Simulation summary

Calculations on a missing oxygen atom near the interface of o-HfO2(100) on a-Al2O3 (3-coordinated site (all Al) in amorphous Al2O3, 5.1 Å away from interface 2) with HISS (remark: one site in one model; shallow levels aren't counted; a lower structure may be missing) yield a lowest-formation-energy charge state at the VBM of orthorhombic HfO2 of 2 e and a stable charge q for EF at the CBM of orthorhombic HfO2 of 0.00 e.
Calculations on a missing oxygen atom near the interface of o-HfO2(100) on a-SiO2 (orthorhombic HfO2, 1.8 Å from interface 1, Hf CN = 3) with TASK (remark: one site in one model; shallow levels aren't counted; the defect moves or rebonds away from this site) yield a lowest-formation-energy charge state at the VBM of orthorhombic HfO2 of 2 e and a stable charge q for EF at the CBM of orthorhombic HfO2 of -2 e.